We ran r2SCAN on a neutral missing chromium atom (Va_Cr) (next to 8 V) in intermetallic V3Cr5 in P4/mmm (32-atom cell) and found that its density of states within about 0.4 eV of the Fermi level is 0.756 states/eV per atom.
When CrPt2Al in P4/mmm is calculated with MS1, the density of states within about 0.4 eV of the Fermi level is 0.457 states/eV per atom, the spin polarisation near the Fermi level is 36.19 % and the largest spin moment on one atom is 3.371 μB.
When Nb substituting for Mn in MnTe2 in Cmcm (1 in 8) is calculated with optB88-vdW, the density of states within about 0.4 eV of the Fermi level is 0.417 states/eV per atom, the spin polarisation near the Fermi level is -9.81 %, the net spin moment of the cell is 2.521 μB and the largest spin moment on one atom is 3.196 μB.
When a neutral lanthanum-on-cobalt antisite defect (LaCo) (6-fold site) in intermetallic La3Co2In4 in P3 (27-atom cell) is calculated with HISS, the density of states within about 0.4 eV of the Fermi level is 0.462 states/eV per atom.
When a neutral missing tellurium atom (VTe) in HfSnS2Te2 in P-3m1 (24-atom cell) is calculated with rVV10, the density of states within about 0.4 eV of the Fermi level is 0.390 states/eV per atom.
When a neutral Ca vacancy in CaZnSi in P63/mmc (54-atom cell) is calculated with PBEsol (remark: doubtful), the density of states within about 0.4 eV of the Fermi level is 0.233 states/eV per atom.
When palladium zinc arsenide (Pd14ZnAs) in Amm2 is calculated with OFR2, the density of states within about 0.4 eV of the Fermi level is 1.119 states/eV per atom.
When substitutional gold on the cobalt site (AuCo) in intermetallic TaCoCuAl in P4mm (1 in 8) is calculated with r2SCAN, the density of states within about 0.4 eV of the Fermi level is 0.598 states/eV per atom.
When a neutral missing aluminum atom (VAl) in yttrium copper aluminum germanide (Y3CuAl3Ge2) in P31m (27-atom cell) is calculated with vdW-DF3-opt2, the density of states within about 0.4 eV of the Fermi level is 0.452 states/eV per atom.
When a neutral missing iridium atom (VIr) (12-fold site) in hexagonal Laves phase MgIr2 (36-atom cell) is calculated with r2SCAN, the density of states within about 0.4 eV of the Fermi level is 0.658 states/eV per atom.
When HfRu2In in P4/mmm is calculated with AM05, the density of states within about 0.4 eV of the Fermi level is 0.712 states/eV per atom.
When yttrium palladium phosphide (Y2Pd6P3) in P31m is calculated with PBEsol, the density of states within about 0.4 eV of the Fermi level is 0.418 states/eV per atom.